Calculations on Ir₂VO₇ (iridium vanadium oxide) (Immm, orthorhombic) with r2SCAN+rVV10 yield a crystal density of 7.97 g cm⁻³, an energy relative to competing phases of 134 meV per atom, an energy of cohesion of 5.35 eV/atom and a N(E_F) of 0.40 per eV per atom. Calculations on AgTiO₂ (silver titanium oxide) (Pmn2₁, orthorhombic) with r2SCAN+U yield a crystal density of 6.13 g cm⁻³, an energy relative to competing phases of 43 meV per atom and a N(E_F) of 0.17 per eV per atom. With r²SCAN, we obtain for V5Rh3 (P-4m2) a crystal density of 8.70 g cm⁻³, an energy relative to competing phases of 33 meV per atom, an energy of cohesion of 5.33 eV/atom and a N(E_F) of 1.03 per eV per atom. Calculations on Li₃O (lithium oxide) (Pmmn, orthorhombic) with r²SCAN yield a crystal density of 1.32 g cm⁻³, an energy relative to competing phases of 12 meV per atom, an energy of cohesion of 3.37 eV/atom and a N(E_F) of 0.13 per eV per atom. Calculations on SbSe₄Y (Pnma, orthorhombic) with r2SCAN+rVV10 yield a crystal density of 5.84 g cm⁻³, an energy relative to competing phases of 40 meV per atom and an energy of cohesion of 4.00 eV/atom. With r2SCAN+rVV10, we obtain for AsB₅N₄ (P1, triclinic) (nonmagnetic calculation) a crystal density of 3.04 g cm⁻³, an energy of cohesion of 6.44 eV/atom and a N(E_F) of 0.015 per eV per atom. Calculations on Mn₂Au₂O₅ (manganese gold oxide) (P3̄m1, trigonal) with r2SCAN+U yield a crystal density of 8.99 g cm⁻³, an energy relative to competing phases of 48 meV per atom and a N(E_F) of 0.13 per eV per atom. Calculations on F₂K₂O₅SrTc₂ (I4/mmm, tetragonal) with r²SCAN yield a crystal density of 4.81 g cm⁻³, an energy relative to competing phases of 22 meV per atom and an energy of cohesion of 5.05 eV/atom. Calculations on PrCoH (praseodymium cobalt hydride) (I4₁/amd, tetragonal) (nonmagnetic calculation) with r²SCAN yield a crystal density of 6.63 g cm⁻³ and a N(E_F) of 0.487 per eV per atom. With r²SCAN, we obtain for Mg₃CrN₄ (magnesium chromium nitride) (Pmn2₁, orthorhombic) a crystal density of 3.14 g cm⁻³, an energy relative to competing phases of -48 meV per atom and an energy of cohesion of 4.35 eV/atom. Calculations on Ni3BIO8 (R-3m) with r2SCAN+U yield a crystal density of 4.61 g cm⁻³ and an energy relative to competing phases of 139 meV per atom. With r²SCAN, we obtain for BBaCuNdO₅ (P4bm, tetragonal) a crystal density of 6.33 g cm⁻³ and an energy relative to competing phases of -25 meV per atom. With r²SCAN, we obtain for AsFe₂₄S₂₀Se₃ (Cmm2, orthorhombic) a crystal density of 3.99 g cm⁻³, an energy relative to competing phases of 13 meV per atom, an energy of cohesion of 4.28 eV/atom and a N(E_F) of 0.20 per eV per atom. Calculations on LaHfSbO5 (P2/m) with r2SCAN+rVV10 yield a crystal density of 7.14 g cm⁻³, an energy relative to competing phases of 79 meV per atom and an energy of cohesion of 6.56 eV/atom. With r²SCAN, we obtain for the Cr-Ni-Pd compound Cr₃Ni₃Pd (I4/mmm, tetragonal) a crystal density of 8.43 g cm⁻³, an energy relative to competing phases of 37 meV per atom, an energy of cohesion of 4.08 eV/atom and a N(E_F) of 0.95 per eV per atom. Calculations on RuV₂O₆ (ruthenium vanadium oxide) (P2₁, monoclinic) with r2SCAN+U yield a crystal density of 5.45 g cm⁻³ and an energy relative to competing phases of 18 meV per atom. Calculations on Mn4Fe5 (I4/mmm) with r²SCAN yield a crystal density of 7.24 g cm⁻³, an energy relative to competing phases of 32 meV per atom, an energy of cohesion of 3.99 eV/atom and a N(E_F) of 0.70 per eV per atom. With r2SCAN+rVV10, we obtain for Mn₂HfSe₄ (manganese hafnium selenide) (C2/m, monoclinic) a crystal density of 6.54 g cm⁻³, an energy relative to competing phases of 63 meV per atom and an energy of cohesion of 4.62 eV/atom. With r²SCAN, we obtain for Co4Zn (R-3m) a crystal density of 8.94 g cm⁻³, an energy relative to competing phases of 59 meV per atom, an energy of cohesion of 4.04 eV/atom and a N(E_F) of 0.51 per eV per atom. With r2SCAN+rVV10, we obtain for InSe (C2/m) a crystal density of 4.94 g cm⁻³, an energy relative to competing phases of 43 meV per atom and an energy of cohesion of 3.29 eV/atom. When InSe (phase not stated) is measured, the density is 5.55 g/cm³. With r²SCAN, we obtain for NaNiO₁₂Sr₆Ti₂ (R32, rhombohedral) a crystal density of 4.93 g cm⁻³ and an energy of cohesion of 5.59 eV/atom. Calculations on the Mn-Fe-Al compound Mn₂FeAl₃ (P3̄m1, trigonal) with GGA-PBEsol yield a crystal density of 5.62 g cm⁻³ and a N(E_F) of 0.76 per eV per atom. With r2SCAN+rVV10, we obtain for Pd₅Te₃ (palladium telluride) (C2, monoclinic) a crystal density of 9.24 g cm⁻³, an energy relative to competing phases of 29 meV per atom, an energy of cohesion of 4.06 eV/atom and a N(E_F) of 0.33 per eV per atom. With HSE06+D3, we obtain for Ti₈Cu₃Te (titanium copper telluride) (C2/m, monoclinic) a crystal density of 6.43 g cm⁻³ and an energy relative to competing phases of 40 meV per atom.